DFT results

DFT (r2SCAN) run on BaPt2Sb2 (space group C2/m), (110) surface, 19.1 Å film finished: mean nearest-neighbor separation = 2.799 Å, film thickness t from the outermost nuclear positions = 17.17 Å, minimum distance between any two atoms = 2.585 Å
DFT (r2SCAN) run on PbO2 (space group Pnnm), (001) surface, 8.5 Å film finished: ionisation energy = 6.77 eV
PET-OMat-S (machine-learned potential) run on Ag4Al7 (space group P1), neutral Al-on-Ag antisite (site 3 of 4), 33-atom cell, Al-rich finished: E_f = 0.21 eV
DFT-PBEsol run on cubic Cu₃N, antimony-for-copper substitution, substituted fraction x = 1/24 (remark: doubtful) finished: energy of substitution = 1.10 eV
r2SCAN+rVV10 run on Zr6FeZn (space group C2/m) finished: density of electronic states g(E) within roughly 0.4 eV on either side of the Fermi level = 0.974 states/eV per atom, degree of spin polarisation around EF = -6.61 %, maximum local spin moment = 2.054 Bohr magnetons
r2SCAN+D3(BJ) run on Ag₂GeS₂Te (space group Imm2, orthorhombic), (010) face, t_film = 11.9 Å finished: surface energy per unit area = 0.41 J/m^2
DFT (LDA) run on SrMg₆Zn₄ (space group P6̄m2, hexagonal) (remark: doubtful) finished: density of electronic states g(E) within roughly 0.4 eV on either side of the Fermi level = 0.374 states/eV per atom
DFT-PBEsol run on Zr₄SnC₂Se (space group P6̄m2, hexagonal) (remark: doubtful) finished: density of electronic states g(E) within roughly 0.4 eV on either side of the Fermi level = 0.281 states/eV per atom
v2-sregTM run on Sc₃HfAl₈ (space group R3m, rhombohedral), magnesium-for-scandium substitution (next to 12 Al, 1 Hf and 3 Sc), substituted fraction x = 1/12 finished: density of electronic states g(E) within roughly 0.4 eV on either side of the Fermi level = 0.492 states/eV per atom
DFT-PBEsol run on CdZn3S2Se2 (space group Cm), (010) surface, 9.9 Å film finished: ionisation energy = 5.82 eV
DFT-PBEsol run on SrMg₂As₂ (space group P3̄m1, trigonal), (112̄0) face, t_film = 8.8 Å finished: CBM depth below vacuum = 3.08 eV
DFT (r2SCAN) run on IrCo₁₄Ni (space group P4/mmm, tetragonal), gold-for-cobalt substitution (site 5 of 5), substituted fraction x = 1/28 finished: density of electronic states g(E) within roughly 0.4 eV on either side of the Fermi level = 0.819 states/eV per atom, degree of spin polarisation around EF = -66.42 %, total magnetic moment per cell = 53.78 Bohr magnetons, maximum local spin moment = 2.029 Bohr magnetons
hybrid DFT (HSE06) run on Rh₃Sn₇ (space group Im3̄m, cubic), neutral rhodium-site vacancy, 40-atom host supercell, Sn-rich regime (remark: doubtful: it includes the strain energy of another functional's geometry) finished: E_f = 1.45 eV
r2SCAN+SOC run on Y5Pd2Ag (space group Fmmm), neutral Pd vacancy, 32-atom cell finished: density of electronic states g(E) within roughly 0.4 eV on either side of the Fermi level = 1.059 states/eV per atom
hybrid DFT (HSE06) run on Cr2GaSe4 (space group Fd-3m), neutral Se-on-Ga antisite, 28-atom cell, from the pure elements (remark: doubtful: it includes the strain energy of another functional's geometry) finished: E_f = 2.15 eV
PET-MAD-S 1.6 (machine-learned potential) run on CaNi₃Al₂ (space group P6/mmm, hexagonal), zirconium-for-calcium substitution, substituted fraction x = 1/6 finished: energy of substitution = -0.34 eV
DFT-PBEsol run on CoPS (space group Pmn21) finished: V/N = 13.0 Å^3/atom
DFT (r2SCAN) run on AgAlTe₂ (space group I4̄2d, tetragonal), lutetium-for-silver substitution, substituted fraction x = 1/10 (remark: doubtful: it includes the strain energy of another functional's geometry) finished: energy of substitution = 0.85 eV
DFT-PBEsol run on Y2NiAl8 (space group P4/mmm) finished: density of electronic states g(E) within roughly 0.4 eV on either side of the Fermi level = 0.314 states/eV per atom
DFT (r2SCAN) run on CrB-type NiB, lithium-for-nickel substitution, substituted fraction x = 1/12 finished: unit cell dimension a = 2.906 Å, lattice constant b = 7.356 Å, cell length c = 2.966 Å, doped-site bond distance d_avg, averaged over the 7 nearest neighbours = 2.200 Å, relative change in volume per atom = 0.360 %
TM run on YPtZnAl₂ (space group I4mm, tetragonal), (100) face, t_film = 12.2 Å (remark: doubtful: it includes the strain energy of another functional's geometry) finished: surface energy per unit area = 1.72 J/m^2
DFT-PBEsol run on Pb₃CdSeTe₃ (space group Amm2, orthorhombic) finished: ΔEf = -0.37 eV/atom
SevenNet-l3i5+D3(BJ) (machine-learned potential) run on Cd4SeTe3 (space group Pc), neutral Cd vacancy (site 1 of 4), 32-atom cell, from the pure elements finished: E_f = 1.54 eV
hybrid DFT (HSE06) run on Au3In4 (space group C2/m) finished: density of electronic states g(E) within roughly 0.4 eV on either side of the Fermi level = 0.315 states/eV per atom
HLE16 run on TlAuI₆ (space group C2/m, monoclinic), (100) face, t_film = 21.6 Å finished: calculated energy band gap = 0.73 eV
PET-MAD-S 1.6 (machine-learned potential) run on Rb2PdSSe (space group Cmc21) finished: arithmetic mean of the Voigt and Reuss shear moduli = 10.44 GPa, VRH Young's modulus = 28.24 GPa, Poisson's ratio (Voigt–Reuss–Hill average) = 0.352, longitudinal wave velocity of the polycrystalline aggregate = 3.193 km/s, shear sound speed (polycrystalline) = 1.527 km/s, θD from elastic constants = 166.8 K
r2SCAN+rVV10 run on NiCO₅ (space group P1, triclinic), neutral native oxygen interstitial, 35-atom supercell, referenced to the pure elements (remark: doubtful: a missing or small moment may come from starting with too little spin, or none) finished: E_f = 1.34 eV
DFT-PBEsol run on TiRuRhAl (space group F4̄3m, cubic), (110) face, t_film = 8.5 Å finished: surface energy per unit area = 2.67 J/m^2
r2SCAN+D3(BJ) run on Bi₃SbS₂Se₂Te₂ (space group Pm, monoclinic) finished: ΔEf = -0.36 eV/atom
hybrid DFT (HSE06) run on Ti₂V₂ZnAlC₂ (space group Imm2, orthorhombic) (remark: doubtful: it includes the strain energy of another functional's geometry) finished: ΔEf = -0.65 eV/atom
DFT (r2SCAN) run on Tl2MnGeCl6 (space group R-3), (10-10) surface, 8.3 Å film (remark: not the ground state) finished: maximum local spin moment = 4.434 Bohr magnetons
r2SCAN+SOC run on InAlS₂ (space group C2/m, monoclinic) finished: density of electronic states g(E) within roughly 0.4 eV on either side of the Fermi level = 0.055 states/eV per atom